| Crystal | System | Functional | Remark | Zirconium 3d5/2 ionisation energy referred to the adsorbate-free surface's vacuum level after calibration against a single measured line [eV] |
|---|---|---|---|---|
| clean monoclinic ZrO2(-111) slab | surface Zr atom (bonded to 6 O, and to Cl of the adsorbate; 0.8 Å below the adsorbate-free surface's top heavy atom; one of 2 alike) beside reacted SiMe3Cl (split into C3H9Si (on O) and Cl (on Zr)), θ = 0.75 nm⁻² | PBEsol ΔSCF on r2SCAN+rVV10 geometries | its lab check passed, but had no case like this; its calibration, in a metal, may not carry over; other products may be lower; less sure for a transition metal in a compound | 186.38 |